Simulation summary

| crystal | space group | system | theory | remark | result |
|---|---|---|---|---|---|
| ordered Sc0.25Al0.75N | Cm | - | HSE | - | calculated Eg^dir 5.10 eV; crystal density 3.34 g/cc; signed distance to the hull of all other phases (positive above) 156 meV atom⁻¹ |
| Ni16Ti7SiO32 | P-43m | - | HSE | - | crystal density 5.27 g/cc; signed distance to the hull of all other phases (positive above) 3 meV atom⁻¹ |
| ErMn2Ge2 | I4/mmm | (112) surface | r2SCAN+rVV10 | - | surface energy γ 1.47 J/m^2 |
| pyrite-type rhodium ditelluride | - | (100) surface | RPBE | on (100), next to Rh and Te | DFT-RPBE O2 dissociation barrier starting from the gas-phase molecule 0.73 eV; dissociation barrier of adsorbed O2 (RPBE) 0.85 eV; RPBE transition-state energy for O2 dissociation 0.73 eV; RPBE dissociative adsorption energy of O2 (adjacent fragments) -0.68 eV |
| Hf10In3Sb3 | P-62m | - | r²SCAN | - | formation energy -0.40 eV per atom |
| CdIn2GeN4 | I-42m | - | r²SCAN | - | calculated V(dE_g/dV) -3.78 eV; pressure derivative of the band gap 25.2 meV per GPa; calculated hydrostatic deformation potential of the lowest direct gap (dE_g^dir/dlnV) -3.78 eV |
| NaCuTe2 | P4/nmm | - | r²SCAN | - | net magnetization 0.00 μ_B/atom |
| La4WSi5O18 | P1 | - | r²SCAN | - | bulk modulus K 77 GPa |
| PtC4O2N2H10Cl2 | P-1 | - | HSE | - | calculated Eg^dir 4.40 eV; calculated band gap including spin-orbit coupling 4.10 eV |
| LaCu3Al2 | Cmmm | - | r²SCAN | - | charge-current spin polarization Pj (majority spin positive) 0.00 %; minimum directional plasma frequency 4.60 eV; ωp (maximum over directions) 5.41 eV; ρ × λ 13.1 10⁻¹⁶ Ω m²; ρλ figure of merit along the optimum axis 10.9 10⁻¹⁶ Ω m²; worst-axis ρλ product 14.6 10⁻¹⁶ Ω m² |
| Ni3RuGe2 | Pmc21 | - | r²SCAN | - | crystal density 9.52 g/cc; signed distance to the hull of all other phases (positive above) 16 meV atom⁻¹; cohesive energy 4.91 eV per atom; density of states at the Fermi level 0.39 per eV per atom |
| Hf2InB | P63/mmc | - | r²SCAN | - | average volume per atom 19.0 Å^3/atom |
| YAgSn | P63mc | - | r²SCAN | - | average volume per atom 23.8 Å^3/atom |
| Cu2ZnSiSe2S2 | C2 | point defect Ni_{Cu} | the study of a defect (r2SCAN, along one configuration coordinate) | - | Huang-Rhys factor of the defect 5.9; width of the acceptor-related luminescence band at room temperature 0.24 eV |
| FeCoSn4 | I422 | - | r²SCAN | - | Wulff shape elongation 1; flatness of the equilibrium crystal shape 1.022; Wulff area fraction of the main facet family 37 %; mean specific surface energy of the Wulff polyhedron 0.63 J/m^2; nanoparticle formation energy (size 5 nm) 0.236 eV per atom; Wulff crystal sphericity 0.94 |
| ZrTi2 | P6/mmm | (11-20) surface | r2SCAN+rVV10 | - | surface energy γ 2.25 J/m^2 |
| MgRu5Ga6 | Immm | (100) surface | r²SCAN | - | work function 4.56 eV |
| SrLa9Sn2O18 | P-3 | - | HSE | - | calculated band gap including spin-orbit coupling 3.32 eV; crystal density 5.92 g/cc; signed distance to the hull of all other phases (positive above) 36 meV atom⁻¹ |
| MnGe53 | F-43m | element: Mn | a learned potential, harmonic, on a structure that the potential relaxed and DFT didn't | - | MLIP-predicted lowest ω_opt(Γ) (< 0 if imaginary) 55 cm⁻¹; highest Γ-point phonon frequency without LO-TO splitting (machine-learning potential) 299 cm⁻¹; lowest phonon frequency at cell-doubling wavevectors from a machine-learning potential (negative if imaginary) 36 cm⁻¹; most negative phonon frequency (MLIP, 0 if no imaginary modes) 0 cm⁻¹; maximum phonon frequency (machine-learning potential) 299 cm⁻¹; MLIP-predicted mean phonon wavenumber 193 cm⁻¹ |
| CoAl15Ge16O48 | P312 | - | r²SCAN | - | bulk modulus K 146 GPa |
| Sc16MgAl47 | I4/mmm | - | r²SCAN | - | bulk modulus K 93 GPa |
| Sr3IrZn3 | C2/m | - | r²SCAN | - | formation energy -0.29 eV per atom |
| K3I2Br | P-3m1 | - | r2SCAN+rVV10 | - | calculated band gap Eg 4.45 eV |
| Sc16ZrGe15O56 | R-3m | - | r²SCAN | - | average volume per atom 10.2 Å^3/atom |
| ZnC4O4N6H10Cl2 | P21/c | - | an optimally tuned hybrid (PBE-based) | - | optimally tuned αSR 47.0 %; spread of the Wannier function used for tuning 1.79 Å² |
| Sr2ZnAl | Amm2 | (001) surface | r²SCAN | on the first side of (001), next to Al and Sr | activation barrier Ea for N2(ads) dissociation calculated with the r2SCAN functional 1.08 eV |
| uranium mononitride | Fm-3m | - | GGA-PBEsol | - | net magnetization 0.55 μ_B/atom |
| ScSn2 | I41/amd | (116) surface | r²SCAN | - | work function 4.06 eV |
| Nd2Rh4In3 | C2/m | - | r²SCAN | 4f moments left out | net magnetization 0.00 μ_B/atom |
| In16SiAs15 | I-43m | - | r2SCAN+rVV10 | - | modulus of rigidity (G) 25 GPa; Young's modulus 65 GPa |
| Y2InGe2 | P4/mbm | (211) surface | r²SCAN | - | work function 3.87 eV |
| fluorite-type AuGa2 | - | - | r²SCAN | - | crystal density 9.85 g/cc; signed distance to the hull of all other phases (positive above) -79 meV atom⁻¹; cohesive energy 3.26 eV per atom; density of states at the Fermi level 0.28 per eV per atom |